Calculated properties

- Y4AgAl3 [Pmmm], on the lattice of Sc4AgAl3: rev-vdW-DF2 near-Fermi-level density of states (DOS, window half-width ≈ 0.2 eV) 0.601 states/eV per atom
- WC-type ZrS [P-6m2], +2% biaxial strain in the (10-10) plane: r2SCAN near-Fermi-level density of states (DOS, window half-width ≈ 0.2 eV) 0.072 states/eV per atom, E(ε) − E(0) 12.03 meV/atom, average of the two in-plane principal stresses (tension taken as positive) 5.399 GPa